* InGaZnO4 (amorphous, 6.9 surface OH per nm²), surface Zn atom (bonded to 4 O; 2.5 Å below the adsorbate-free surface's top heavy atom) beside the adsorbed product of the step O-AlMe2* + H2O → O-AlMe(OH)* + CH4 (earlier: AlMe3 monomer binds at O-H and loses Me as CH4), coverage 0.86 per nm²: r2SCAN on r2SCAN+rVV10 geometries (remark: one small patch, and a learned potential made the glass; the surface is metastable, as it has a lower form; the product may have lower forms) Bader charge of Zn (ground state) 1.31 e, Bader charge of Zn (with the core hole, counting its charge) 1.91 e